{"compound": "Fe11Co", "space_group": "P-6m2", "method": "GGA-PBEsol", "formation energy from the elements [eV per atom]": -0.01}
{"compound": "Ca2Cu3Zn", "space_group": "P6_3/mmc", "method": "HSE", "remark": "doubtful: it includes the strain energy of another functional's geometry", "formation energy from the elements [eV per atom]": -0.10}
{"compound": "Ti4CoSn", "space_group": "P4/mcc", "method": "LDA", "remark": "doubtful: it includes the strain energy of another functional's geometry", "formation energy from the elements [eV per atom]": -0.20}
{"compound": "Y2C", "space_group": "P-3m1", "method": "r²SCAN+SOC", "remark": "doubtful: it includes the strain energy of another functional's geometry", "formation energy from the elements [eV per atom]": -0.44}
{"compound": "AgInSbS4", "space_group": "Imma", "method": "PET-OMat-S (machine-learned potential)", "formation energy from the elements [eV per atom]": -0.29}
{"compound": "NbMnCoGa", "space_group": "F-43m", "method": "GGA-PBEsol", "formation energy from the elements [eV per atom]": -0.27}
{"compound": "SrCaGe", "space_group": "P-62m", "method": "GGA-PBEsol", "formation energy from the elements [eV per atom]": -0.60}
{"compound": "Cr2ZnC", "space_group": "R-3m", "method": "r²SCAN", "formation energy from the elements [eV per atom]": 0.13}
{"compound": "ordered GaP0.75Sb0.25", "space_group": "Cm", "method": "vdW-DF3-opt1", "remark": "doubtful: it includes the strain energy of another functional's geometry", "formation energy from the elements [eV per atom]": -0.30}
{"compound": "Sc4PtCu2Al", "space_group": "R-3m", "method": "r²SCAN+SOC", "remark": "doubtful: it includes the strain energy of another functional's geometry", "formation energy from the elements [eV per atom]": -0.64}
{"compound": "YScZr6Cu4", "space_group": "I4mm", "method": "PET-OMat-S (machine-learned potential)", "formation energy from the elements [eV per atom]": -0.11}
{"compound": "LaScNiS3", "space_group": "P2_1/m", "method": "TM", "remark": "doubtful: it includes the strain energy of another functional's geometry", "formation energy from the elements [eV per atom]": -1.80}